| formula | space group | functional | density [g/cm³] | energy above competing phases [meV/atom] | cohesive energy [eV/atom] |
|---|---|---|---|---|---|
| Bi<sub>4</sub>O<sub>4</sub>Se<sub>3</sub> | Amm2 | r²SCAN+rVV10 | 8.78 | 55 | 3.66 |